Computed values

La2IrPt3Ga4 (space group C222), Zn substituting for Ga (site 2 of 3), 1 in 12 by DFT-r2SCAN → length of lattice vector a 6.053 Å, lattice constant b 6.054 Å, unit-cell parameter c 10.51 Å, average distance from the dopant site to its 4 nearest neighbors 2.579 Å, change in average atomic volume -0.059 %
BrClHNa (space group Cm), S$_{Br}$ defect, on 1 of 9 sublattice sites by DFT-PBEsol → length of lattice vector a 7.856 Å, lattice constant b 4.137 Å, unit-cell parameter c 6.517 Å, mean distance between the dopant and the closest atom 1.387 Å, change in average atomic volume -2.856 %